{"compound": "greenockite (CdS)", "system": "(11-20) surface, 8.3 Å film", "method": "DFT-PBEsol", "average distance from each atom to its closest neighbor [Å]": 2.470, "geometric slab thickness excluding atomic radii [Å]": 6.528, "closest atom–atom distance [Å]": 2.444}
{"compound": "rutile SnO2", "system": "(001) surface, 6.4 Å film", "method": "DFT-PBEsol", "average distance from each atom to its closest neighbor [Å]": 1.990, "geometric slab thickness excluding atomic radii [Å]": 5.127, "closest atom–atom distance [Å]": 1.971}
{"compound": "Heusler Ni2MnSn", "system": "(110) surface, 6.3 Å film", "method": "DFT-PBEsol", "average distance from each atom to its closest neighbor [Å]": 2.512, "geometric slab thickness excluding atomic radii [Å]": 4.620, "closest atom–atom distance [Å]": 2.448}
{"compound": "GaSb", "space_group": "I-4m2", "system": "(100) surface, 11.1 Å film", "method": "DFT-PBE", "average distance from each atom to its closest neighbor [Å]": 2.898, "geometric slab thickness excluding atomic radii [Å]": 9.208, "closest atom–atom distance [Å]": 2.893}
{"compound": "monoclinic HfO2", "space_group": "P2_1/c", "system": "(010) surface, 7.8 Å film", "method": "DFT-PBE", "average distance from each atom to its closest neighbor [Å]": 2.023, "geometric slab thickness excluding atomic radii [Å]": 6.777, "closest atom–atom distance [Å]": 1.928}
{"compound": "Au", "space_group": "Im-3m", "system": "(110) surface, 4.6 Å film", "method": "DFT-PBEsol", "average distance from each atom to its closest neighbor [Å]": 2.804, "geometric slab thickness excluding atomic radii [Å]": 2.287, "closest atom–atom distance [Å]": 2.804}
{"compound": "rock salt ZrN", "system": "(001) surface, 6.8 Å film", "method": "DFT-r2SCAN", "average distance from each atom to its closest neighbor [Å]": 2.230, "geometric slab thickness excluding atomic radii [Å]": 4.742, "closest atom–atom distance [Å]": 2.160}
{"compound": "CuAl2-type Zr2Ni", "system": "(101) surface, 6.1 Å film", "method": "DFT-PBE", "average distance from each atom to its closest neighbor [Å]": 2.618, "geometric slab thickness excluding atomic radii [Å]": 4.555, "closest atom–atom distance [Å]": 2.561}
{"compound": "Rb3PtO2", "space_group": "P4_2/mnm", "system": "(100) surface, 13.0 Å film", "method": "DFT-PBE", "average distance from each atom to its closest neighbor [Å]": 2.331, "geometric slab thickness excluding atomic radii [Å]": 11.16, "closest atom–atom distance [Å]": 1.904}
{"compound": "Cu2HfP2", "space_group": "P-3m1", "system": "(0001) surface, 12.1 Å film", "method": "DFT-PBEsol", "average distance from each atom to its closest neighbor [Å]": 2.318, "geometric slab thickness excluding atomic radii [Å]": 9.767, "closest atom–atom distance [Å]": 2.190}
{"compound": "Sn4GeSeTe4", "space_group": "R3m", "system": "(11-20) surface, 8.8 Å film", "method": "DFT-PBE", "average distance from each atom to its closest neighbor [Å]": 2.886, "geometric slab thickness excluding atomic radii [Å]": 6.927, "closest atom–atom distance [Å]": 2.592}
{"compound": "CoMnCTe", "space_group": "Pmn2_1", "system": "(100) surface, 8.8 Å film", "method": "DFT-PBEsol", "average distance from each atom to its closest neighbor [Å]": 2.012, "geometric slab thickness excluding atomic radii [Å]": 8.130, "closest atom–atom distance [Å]": 1.800}